## tetragonal zinc beryllium selenide (ZnBeSe2) (No. 122)
CHGNet 0.3.0 (machine-learned potential) results
mean atomic volume: 20.0 Å³ per atom

## tetragonal ThNI (No. 129)
rVV10 results
enthalpy of formation: -2.02 eV atom⁻¹

## BaPtSb2 (P2/m)
BEEF-vdW results
enthalpy of formation: -0.79 eV atom⁻¹

## Ta2VC3 (P4/nmm)
PET-OMat-S (machine-learned potential) results
enthalpy of formation: -0.55 eV atom⁻¹